DFT results

| crystal | system | functional | remark | per-cell infrared absorption intensity for light polarized normal to the surface [km/mol] |
|---|---|---|---|---|
| hydroxylated monoclinic HfO2(001), with 7.6 bridging OH per nm² | band of the umbrella of CH3 bonded to Si (3 modes per cell) at the reacting site after the step O-H* + SiMe3(NMe2) → O-SiMe3* + HNMe2, 1.1 nm² cell | r2SCAN+rVV10 | not checked against measurements; the product may have lower forms | 20 |
| β-Si<sub>3</sub>N<sub>4</sub>(0001) (NH<sub>2</sub>: 6.0 nm⁻², NH: 6.0 nm⁻²) | band of the scissor of NH2 bonded to two Si (one mode per cell) at the reacting site after the step N-MoF5* + N2H4 → N-MoF4(NHNH2)* + HF (earlier: MoF6 binds at N-H and loses F as HF; one surface proton had also moved), 1.5 nm² per periodic cell | rev-vdW-DF2 | not checked against measurements; the product may have lower forms | 19 |
| Si(111):H with one H on every atop site | band of the bend of SiH bonded to three Si (6 modes per cell) at the reacting site after the step Si-H* + MoO2Cl2 → Si-MoO2Cl* + HCl, 1.2 nm² per periodic cell | r2SCAN+rVV10 | not checked against measurements; this method's intensities are noisy on Si and Ge, and weak ones by twofold or more; the product may have lower forms | 0.2 |
| α-cristobalite SiO<sub>2</sub>(101) with a surface NH<sub>2</sub> density of 4.9 nm⁻² | band of the antisymmetric N-H stretch of NH2 bonded to Hf and Si (one mode per cell) at the reacting site after the step N-H* + HfCl4 → N-HfCl3* + HCl, 1.6 nm² per periodic cell | r2SCAN+rVV10 | not checked against measurements; one of several forms of this termination; the product may have lower forms | 9.2 |
| Ge(110) covered with hydrogen except at the reacting site | band of the bend of GeH bonded to three Ge (4 modes per cell) at the reacting site after the step SiH3CH3(g) → SiH2CH3* + H* (at two bonded surface atoms (bare Ge and bare Ge)), 1.4 nm² per periodic cell | r2SCAN+rVV10 | not checked against measurements; this method's intensities are noisy on Si and Ge, and weak ones by twofold or more; the product may have lower forms | 4.2 |
| bare AlN(10-10) | band of the umbrella of CH3 bonded to Al and Si (mixed with the umbrella of CH3 bonded to Si; one mode per cell) at the reacting site after the step SiMe3(NMe2) → SiMe3* + NMe2*, 0.9 nm² per periodic cell | r2SCAN+rVV10 | not checked against measurements; the product may have lower forms | 22 |
| hydroxylated (111) facet of bixbyite-structured In<sub>2</sub>O<sub>3</sub> with 3.4 bridged OH groups/nm² | band of the In-O stretch of OH bonded to Hf and In (mixed with the skeletal bend at Hf bonded to three Cl and two O; skeletal bend at OH bonded to three In; one mode per cell) at the reacting site after the step O-H* + HfCl4 → O-HfCl3* + HCl, 1.8 nm² per periodic cell | rev-vdW-DF2 | not checked against measurements; noisy force constants; the product may have lower forms; less sure, as it couples to atoms that were held | 12 |
| Co(0001), with a full layer of H in fcc hollows | band of the up-and-down vibration of H bonded to three Co (mixed with the in-plane vibration of H bonded to three Co; 16 modes per cell), 0.8 nm² per periodic cell | GGA-PBEsol | not checked against measurements | 0.1 |